formula	functional	remark	relative energy of the lower-edge step site (terrace = 0) [eV]
lone copper adatom at a B step on Cu(111) whose edge has silver in every second site	PBEsol	the adatom is metastable, as it's lower once it enters or rearranges the surface; the added element's arrangement is assumed	-0.632
single Ir adatom at an Zn-substituted A-type step of Ir(111), with every second edge atom replaced by Zn	PBEsol	the adatom is metastable, as it's lower once it enters or rearranges the surface; the added element's arrangement is assumed	-1.486